Calculated properties

Crystal	System	Functional	Remark	Energy released on capture of an isolated fluorine atom from vacuum (E_F − E_V = 0 in 4H-SiC) [eV]
carbon substituting for silicon with added fluorine close to the interface of SiO2 with the (0001) and (000-1) faces of 4H-SiC	4H-SiC(0001) Si-face/SiO2, interface no. 1, 3.2 Å on the semiconductor side	HSE	one site in one model; includes a wider rearrangement of the stack; not checked against measurements	3.42